Simulation summary

a-In-Zn-O (cation ratio In:Zn = 1:3), O atom (bonded to 2 In and 2 Zn; 2.62 Å from the defect) at an O vacancy (charge +2; the missing O was bonded to 1 In and 4 Zn; nearest metals Zn at 2.0 Å, Zn at 2.0 Å, In at 2.3 Å, Zn at 2.8 Å and Zn at 2.9 Å) / r²SCAN (remark: not checked against measurements; a learned potential made the glass; without the cell's charged background, about 0.2 eV higher per unit of positive charge; with the core hole its sign may differ) / initial-state O 1s core-level binding energy shift relative to the O average in the defect-free film 0.27 eV / initial-state O 1s core-level shift (CLS) from the same atom's binding energy in the pristine structure 0.47 eV
InGaZnO4 in a low-density amorphous state at 5.24 g/cm³, O atom (neighbours Zn at 1.92 Å (which has 4 O), Zn at 1.97 Å (4 O), Zn at 2.13 Å (4 O), In at 2.17 Å (6 O)), pristine, quenched model 5 / r²SCAN (remark: not checked against measurements; a learned potential made the glass) / initial-state O 1s core-level binding energy shift relative to the O average in the defect-free film -0.30 eV
amorphous 2:3:1 indium-gallium-zinc oxide, O atom (bonded to 1 In and 2 Ga; to 2 In and 1 Ga without the defect; 3.11 Å from the defect) at an O vacancy holding one H (charge +1; as H on metal; the missing O was bonded to 1 In, 2 Ga and 1 Zn; nearest metals Ga at 2.0 Å, Ga at 2.2 Å, Zn at 2.2 Å, In at 2.6 Å and Ga at 2.9 Å) / r²SCAN (remark: not checked against measurements; a learned potential made the glass; includes a lasting rearrangement of the glass; without the cell's charged background, about 0.2 eV higher per unit of positive charge; with the core hole its sign may differ) / initial-state O 1s core-level binding energy shift relative to the O average in the defect-free film 0.27 eV / initial-state O 1s core-level shift (CLS) from the same atom's binding energy in the pristine structure 0.55 eV
amorphous 2:1:1 indium-gallium-zinc oxide, O atom (bonded to 2 In and 1 Ga; 2.64 Å from the defect) at an O vacancy holding one H (charge +1; as H on metal; the missing O was bonded to 2 Ga and 1 Zn; nearest metals Ga at 1.9 Å, Zn at 1.9 Å, Ga at 2.4 Å, Ga at 2.4 Å and Ga at 3.4 Å) / r²SCAN (remark: not checked against measurements; a learned potential made the glass; without the cell's charged background, about 0.2 eV higher per unit of positive charge; with the core hole its sign may differ) / initial-state O 1s core-level binding energy shift relative to the O average in the defect-free film -0.22 eV / initial-state O 1s core-level shift (CLS) from the same atom's binding energy in the pristine structure 0.41 eV
a-In-Zn-O (cation ratio In:Zn = 1:1), O atom (bonded to 4 Zn; 3.46 Å from the defect) at an O vacancy (charge 0; the missing O was bonded to 3 In and 1 Zn; nearest metals Zn at 1.8 Å, In at 2.0 Å, In at 2.5 Å, In at 2.7 Å and Zn at 2.8 Å) / r²SCAN (remark: not checked against measurements; a learned potential made the glass; with the core hole its sign may differ) / initial-state O 1s core-level binding energy shift relative to the O average in the defect-free film -0.24 eV / initial-state O 1s core-level shift (CLS) from the same atom's binding energy in the pristine structure 0.04 eV
amorphous 3:1:1 indium-gallium-zinc oxide, O atom (bonded to 2 In and 1 Ga; 3.73 Å from the defect) at an O vacancy holding two H (charge +2; as one H on metal and a hydroxyl; the missing O was bonded to 2 In and 2 Zn; nearest metals In at 2.0 Å, Zn at 2.2 Å, In at 2.4 Å, Zn at 2.7 Å and Zn at 3.1 Å) / r²SCAN (remark: not checked against measurements; a learned potential made the glass; without the cell's charged background, about 0.2 eV higher per unit of positive charge; with the core hole its sign may differ) / initial-state O 1s core-level binding energy shift relative to the O average in the defect-free film 0.47 eV / initial-state O 1s core-level shift (CLS) from the same atom's binding energy in the pristine structure 0.21 eV
amorphous In-Ga oxide (In:Ga = 3:1), O atom (bonded to 3 In; to 4 In without the defect; 3.02 Å from the defect) at an O vacancy (charge +2; the missing O was bonded to 4 In; nearest metals In at 2.3 Å, In at 2.3 Å, In at 2.5 Å, In at 3.0 Å and In at 3.2 Å) / r²SCAN (remark: not checked against measurements; a learned potential made the glass; includes a lasting rearrangement of the glass; without the cell's charged background, about 0.2 eV higher per unit of positive charge; with the core hole its sign may differ) / initial-state O 1s core-level binding energy shift relative to the O average in the defect-free film 0.00 eV / initial-state O 1s core-level shift (CLS) from the same atom's binding energy in the pristine structure -0.60 eV
a-Ga-Zn-O (cation ratio Ga:Zn = 1:5), O atom (bonded to 4 Zn; 3.27 Å from the defect) at an O vacancy (charge 0; the missing O was bonded to 4 Zn; nearest metals Zn at 1.4 Å, Zn at 1.9 Å, Zn at 1.9 Å, Ga at 3.3 Å and Zn at 3.5 Å) / r²SCAN (remark: not checked against measurements; a learned potential made the glass; with the core hole its sign may differ) / initial-state O 1s core-level binding energy shift relative to the O average in the defect-free film 0.11 eV / initial-state O 1s core-level shift (CLS) from the same atom's binding energy in the pristine structure -0.51 eV
amorphous In-Ga oxide (In:Ga = 1:1), O atom (bonded to 2 In and 1 Ga; to 3 In and 1 Ga without the defect; 2.76 Å from the defect) at an O vacancy (charge 0; the missing O was bonded to 2 In and 1 Ga; nearest metals In at 1.6 Å, In at 1.8 Å, Ga at 2.2 Å, Ga at 3.6 Å and Ga at 3.7 Å) / r²SCAN (remark: not checked against measurements; a learned potential made the glass; with the core hole its sign may differ) / initial-state O 1s core-level binding energy shift relative to the O average in the defect-free film -0.27 eV / initial-state O 1s core-level shift (CLS) from the same atom's binding energy in the pristine structure -0.25 eV
amorphous In-Ga-Zn oxide (In:Ga:Zn = 3:1:2), O atom (bonded to 2 In and 1 Ga; 3.04 Å from the defect) at an O vacancy holding two H (charge +2; as one H on metal and a hydroxyl; the missing O was bonded to 4 In; nearest metals In at 2.0 Å, In at 2.2 Å, In at 2.3 Å, In at 2.5 Å and Ga at 3.5 Å) / r²SCAN (remark: not checked against measurements; a learned potential made the glass; includes a lasting rearrangement of the glass; without the cell's charged background, about 0.2 eV higher per unit of positive charge; with the core hole its sign may differ) / initial-state O 1s core-level binding energy shift relative to the O average in the defect-free film -0.10 eV / initial-state O 1s core-level shift (CLS) from the same atom's binding energy in the pristine structure 0.26 eV
non-crystalline Ga2O3, O atom (bonded to 3 Ga; 3.02 Å from the defect) at an O vacancy (charge +2; the missing O was bonded to 3 Ga; nearest metals Ga at 2.2 Å, Ga at 2.4 Å, Ga at 2.7 Å, Ga at 3.4 Å and Ga at 3.5 Å) / r²SCAN (remark: not checked against measurements; a learned potential made the glass; without the cell's charged background, about 0.2 eV higher per unit of positive charge; with the core hole its sign may differ) / initial-state O 1s core-level binding energy shift relative to the O average in the defect-free film -0.26 eV / initial-state O 1s core-level shift (CLS) from the same atom's binding energy in the pristine structure 0.07 eV
amorphous 1:3:6 indium-gallium-zinc oxide, O atom (bonded to 1 Ga and 3 Zn; 3.55 Å from the defect) at interstitial H (charge -1; as a hydroxyl; nearest metals Zn at 2.4 Å, Ga at 2.4 Å, Zn at 2.6 Å, Ga at 2.9 Å and Zn at 3.2 Å) / r²SCAN (remark: not checked against measurements; a learned potential made the glass; it may ionize in a larger cell; metals trap two of the electrons, and in HSE06 such forms are almost never as stable as charge +1; without the cell's charged background, about 0.2 eV higher per unit of positive charge; with the core hole its sign may differ) / initial-state O 1s core-level binding energy shift relative to the O average in the defect-free film -0.51 eV / initial-state O 1s core-level shift (CLS) from the same atom's binding energy in the pristine structure -0.64 eV
a-In-Zn-O (cation ratio In:Zn = 1:5), O atom (bonded to 1 In and 3 Zn; 2.55 Å from the defect) at an O vacancy (charge +2; the missing O was bonded to 4 Zn; nearest metals Zn at 2.0 Å, Zn at 2.4 Å, Zn at 2.4 Å, Zn at 2.5 Å and Zn at 3.2 Å) / r²SCAN (remark: not checked against measurements; a learned potential made the glass; includes a lasting rearrangement of the glass; without the cell's charged background, about 0.2 eV higher per unit of positive charge; with the core hole its sign may differ) / initial-state O 1s core-level binding energy shift relative to the O average in the defect-free film 0.28 eV / initial-state O 1s core-level shift (CLS) from the same atom's binding energy in the pristine structure 0.30 eV
a-Ga-Zn-O (cation ratio Ga:Zn = 2:1), O atom (bonded to 2 Ga and 1 Zn; 2.42 Å from the defect) at an O vacancy holding one H (charge -1; as H on metal; the missing O was bonded to 2 Ga and 1 Zn; nearest metals Ga at 1.4 Å, Zn at 1.5 Å, Ga at 2.1 Å, Zn at 3.1 Å and Ga at 3.3 Å) / r²SCAN (remark: not checked against measurements; a learned potential made the glass; metals trap two of the electrons, and in HSE06 such forms are almost never as stable as charge +1; without the cell's charged background, about 0.2 eV higher per unit of positive charge; with the core hole its sign may differ) / initial-state O 1s core-level binding energy shift relative to the O average in the defect-free film -0.42 eV / initial-state O 1s core-level shift (CLS) from the same atom's binding energy in the pristine structure -0.66 eV
a-In-Ga-O (cation ratio In:Ga = 2:1), O atom (bonded to 2 In and 1 Ga; to 3 In and 1 Ga without the defect; 3.95 Å from the defect) at an O vacancy holding one H (charge -1; as H on metal; the missing O was bonded to 2 In and 1 Ga; nearest metals In at 1.4 Å, In at 1.9 Å, Ga at 2.2 Å, In at 3.4 Å and In at 3.4 Å) / r²SCAN (remark: not checked against measurements; a learned potential made the glass; metals trap two of the electrons, and in HSE06 such forms are almost never as stable as charge +1; without the cell's charged background, about 0.2 eV higher per unit of positive charge; with the core hole its sign may differ) / initial-state O 1s core-level binding energy shift relative to the O average in the defect-free film 0.17 eV / initial-state O 1s core-level shift (CLS) from the same atom's binding energy in the pristine structure 0.11 eV
a-In-Ga-O (cation ratio In:Ga = 1:5), O atom (bonded to 2 In and 2 Ga; 3.97 Å from the defect) at interstitial H (charge -1; as H on metal; nearest metals Ga at 1.7 Å, In at 2.3 Å, Ga at 2.5 Å, In at 2.8 Å and In at 3.1 Å) / r²SCAN (remark: not checked against measurements; a learned potential made the glass; usually not the lowest form at this charge; without the cell's charged background, about 0.2 eV higher per unit of positive charge; with the core hole its sign may differ) / initial-state O 1s core-level binding energy shift relative to the O average in the defect-free film 0.20 eV / initial-state O 1s core-level shift (CLS) from the same atom's binding energy in the pristine structure -0.10 eV
amorphous In-Ga-Zn oxide (In:Ga:Zn = 1:2:1), O atom (bonded to 1 In, 1 Ga and 1 Zn; to 1 In, 1 Ga and 2 Zn without the defect; 2.80 Å from the defect) at interstitial H (charge -1; as H on metal; nearest metals Zn at 1.6 Å, In at 1.9 Å, Ga at 2.8 Å, In at 2.9 Å and In at 2.9 Å) / r²SCAN (remark: not checked against measurements; a learned potential made the glass; usually not the lowest form at this charge; without the cell's charged background, about 0.2 eV higher per unit of positive charge; with the core hole its sign may differ) / initial-state O 1s core-level binding energy shift relative to the O average in the defect-free film -0.17 eV / initial-state O 1s core-level shift (CLS) from the same atom's binding energy in the pristine structure -0.38 eV
amorphous 1:4:1 indium-gallium-zinc oxide, O atom (bonded to 1 In and 2 Ga; 2.88 Å from the defect) at an O vacancy holding two H (charge 0; as two H on metals; the missing O was bonded to 1 In and 2 Ga; nearest metals Ga at 2.1 Å, Ga at 2.4 Å, In at 2.5 Å, Ga at 2.9 Å and Ga at 3.3 Å) / r²SCAN (remark: not checked against measurements; a learned potential made the glass; with the core hole its sign may differ) / initial-state O 1s core-level binding energy shift relative to the O average in the defect-free film -0.30 eV / initial-state O 1s core-level shift (CLS) from the same atom's binding energy in the pristine structure 0.15 eV
amorphous In-Zn oxide (In:Zn = 2:1), O atom (bonded to 2 In and 2 Zn; 3.82 Å from the defect) at interstitial H (charge -1; as a hydroxyl; nearest metals In at 2.3 Å, Zn at 2.3 Å, In at 2.4 Å, In at 2.5 Å and In at 2.9 Å) / r²SCAN (remark: not checked against measurements; a learned potential made the glass; it may ionize in a larger cell; metals trap two of the electrons, and in HSE06 such forms are almost never as stable as charge +1; includes a lasting rearrangement of the glass; without the cell's charged background, about 0.2 eV higher per unit of positive charge; with the core hole its sign may differ) / initial-state O 1s core-level binding energy shift relative to the O average in the defect-free film -0.41 eV / initial-state O 1s core-level shift (CLS) from the same atom's binding energy in the pristine structure -0.13 eV
amorphous 5:1:6 indium-gallium-zinc oxide, O atom (bonded to 1 In, 1 Ga and 2 Zn; 2.85 Å from the defect) at interstitial H (charge -1; as H on metal; nearest metals Zn at 1.7 Å, Zn at 1.8 Å, Zn at 2.7 Å, Zn at 3.1 Å and Zn at 3.2 Å) / r²SCAN (remark: not checked against measurements; a learned potential made the glass; usually not the lowest form at this charge; without the cell's charged background, about 0.2 eV higher per unit of positive charge; with the core hole its sign may differ) / initial-state O 1s core-level binding energy shift relative to the O average in the defect-free film 0.10 eV / initial-state O 1s core-level shift (CLS) from the same atom's binding energy in the pristine structure -0.21 eV
amorphous 10:1:1 indium-gallium-zinc oxide, O atom (bonded to 3 In; 2.09 Å from the defect) at interstitial H (charge -1; as a hydroxyl; nearest metals Zn at 2.5 Å, In at 2.6 Å, In at 2.6 Å, In at 3.0 Å and In at 3.3 Å) / r²SCAN (remark: not checked against measurements; a learned potential made the glass; it may ionize in a larger cell; metals trap two of the electrons, and in HSE06 such forms are almost never as stable as charge +1; without the cell's charged background, about 0.2 eV higher per unit of positive charge; with the core hole its sign may differ) / initial-state O 1s core-level binding energy shift relative to the O average in the defect-free film -0.19 eV / initial-state O 1s core-level shift (CLS) from the same atom's binding energy in the pristine structure 0.01 eV
amorphous In-Ga-Zn oxide (In:Ga:Zn = 4:2:3), O atom (bonded to 2 In and 1 Zn; to 3 In and 1 Zn without the defect; 2.54 Å from the defect) at an O vacancy holding one H (charge +1; as H on metal; the missing O was bonded to 1 In, 1 Ga and 2 Zn; nearest metals Ga at 1.7 Å, Zn at 2.1 Å, In at 2.5 Å, Zn at 2.8 Å and Zn at 3.5 Å) / r²SCAN (remark: not checked against measurements; a learned potential made the glass; without the cell's charged background, about 0.2 eV higher per unit of positive charge; with the core hole its sign may differ) / initial-state O 1s core-level binding energy shift relative to the O average in the defect-free film 0.51 eV / initial-state O 1s core-level shift (CLS) from the same atom's binding energy in the pristine structure 0.00 eV
amorphous In-Ga-Zn oxide (In:Ga:Zn = 1:3:2), O atom (bonded to 1 In, 1 Ga and 1 Zn; 2.54 Å from the defect) at an O vacancy (charge 0; the missing O was bonded to 3 Ga; nearest metals Ga at 1.4 Å, Ga at 1.7 Å, Ga at 1.9 Å, Zn at 3.5 Å and Zn at 3.5 Å) / r²SCAN (remark: not checked against measurements; a learned potential made the glass; with the core hole its sign may differ) / initial-state O 1s core-level binding energy shift relative to the O average in the defect-free film -0.18 eV / initial-state O 1s core-level shift (CLS) from the same atom's binding energy in the pristine structure 0.00 eV
amorphous In-Ga-Zn oxide (In:Ga:Zn = 1:1:4), O atom (bonded to 1 Ga and 3 Zn; 3.36 Å from the defect) at interstitial H (charge -1; as H on metal; nearest metals Zn at 1.7 Å, Zn at 1.8 Å, Zn at 2.2 Å, Zn at 2.7 Å and Zn at 2.9 Å) / r²SCAN (remark: not checked against measurements; a learned potential made the glass; usually not the lowest form at this charge; without the cell's charged background, about 0.2 eV higher per unit of positive charge; with the core hole its sign may differ) / initial-state O 1s core-level binding energy shift relative to the O average in the defect-free film 0.15 eV / initial-state O 1s core-level shift (CLS) from the same atom's binding energy in the pristine structure 0.23 eV